Rh in Fm-3m, free-standing 0.63 nm diameter [110] nanowire, 6 atoms per repeat
functional: PBEsol on rescaled r²SCAN geometries
remark: not checked against measurements
energy per atom relative to the bulk crystal at 0 K: 1.561 eV per atom
effective surface energy γ$_{eff}$ at 0 K (excess energy per nominal area): 2.88 J/m2

Al-Ti compound Al$_3$Ti in No. 139, freestanding [001]-oriented nanowire, 0.61 nm in diameter,, D022 structure, 16 atoms per repeat, as Al12Ti4
functional: RPBE on rescaled r²SCAN geometries
remark: not checked against measurements; partly reconstructed from the ideal cut
energy per atom relative to the bulk crystal at 0 K: 1.077 eV per atom
effective surface energy γ$_{eff}$ at 0 K (excess energy per nominal area): 1.64 J/m2

Cu in No. 225, freestanding [100]-oriented nanowire, 0.45 nm in diameter,, 5 atoms per unit cell
functional: DFT-r2SCAN
remark: not checked against measurements
energy per atom relative to the bulk crystal at 0 K: 1.315 eV per atom
effective surface energy γ$_{eff}$ at 0 K (excess energy per nominal area): 2.08 J/m2

Al3Sc in Pm-3m, free-standing 0.65 nm diameter [100] nanowire, 8 atoms per repeat, as Al6Sc2
functional: RPBE on rescaled r²SCAN geometries
remark: not checked against measurements
energy per atom relative to the bulk crystal at 0 K: 0.978 eV per atom
effective surface energy γ$_{eff}$ at 0 K (excess energy per nominal area): 1.46 J/m2

Pt in No. 225, freestanding [111]-oriented nanowire, 0.93 nm in diameter,, 31 atoms per unit cell
functional: RPBE on rescaled PBEsol geometries
remark: not checked against measurements
energy per atom relative to the bulk crystal at 0 K: 0.714 eV per atom
effective surface energy γ$_{eff}$ at 0 K (excess energy per nominal area): 1.71 J/m2

PtAl in P213, free-standing 0.61 nm diameter [110] nanowire, 14 atoms per repeat, as Al7Pt7
functional: DFT-r2SCAN
remark: not checked against measurements; partly reconstructed from the ideal cut
energy per atom relative to the bulk crystal at 0 K: 1.120 eV per atom
effective surface energy γ$_{eff}$ at 0 K (excess energy per nominal area): 1.89 J/m2

WSi2 in I4/mmm, free-standing 1.14 nm thick (110) film, 5 atomic layers
functional: PBEsol on rescaled r²SCAN geometries
remark: not checked against measurements
energy per atom relative to the bulk crystal at 0 K: 0.377 eV per atom
effective surface energy γ$_{eff}$ at 0 K (excess energy per nominal area): 2.56 J/m2

Au in No. 225, freestanding [111]-oriented nanowire, 0.47 nm in diameter,, 7 atoms per unit cell
functional: DFT-r2SCAN
remark: not checked against measurements
energy per atom relative to the bulk crystal at 0 K: 1.267 eV per atom
effective surface energy γ$_{eff}$ at 0 K (excess energy per nominal area): 1.35 J/m2

Co in No. 225, free-standing (111) slab, 0.8 nm thick,, thickness of 4 atomic planes
functional: RPBE on rescaled PBEsol geometries
remark: not checked against measurements
energy per atom relative to the bulk crystal at 0 K: 0.308 eV per atom
effective surface energy γ$_{eff}$ at 0 K (excess energy per nominal area): 1.81 J/m2

Ti-Al compound TiAl in No. 123, freestanding [001]-oriented nanowire, 0.45 nm in diameter,, indices of the four-atom cell, 4 atoms per repeat, as Al2Ti2
functional: PBEsol on rescaled r²SCAN geometries
remark: not checked against measurements
energy per atom relative to the bulk crystal at 0 K: 1.907 eV per atom
effective surface energy γ$_{eff}$ at 0 K (excess energy per nominal area): 2.16 J/m2

Ta in Im-3m, free-standing 1.09 nm diameter [110] nanowire, 24 atoms per repeat
functional: PBEsol on rescaled r²SCAN geometries
remark: not checked against measurements
energy per atom relative to the bulk crystal at 0 K: 1.206 eV per atom
effective surface energy γ$_{eff}$ at 0 K (excess energy per nominal area): 2.95 J/m2

Mo in No. 229, free-standing (100) slab, 1.73 nm thick,, thickness of 11 atomic planes
functional: PBEsol on rescaled r²SCAN geometries
remark: not checked against measurements
energy per atom relative to the bulk crystal at 0 K: 0.397 eV per atom
effective surface energy γ$_{eff}$ at 0 K (excess energy per nominal area): 3.57 J/m2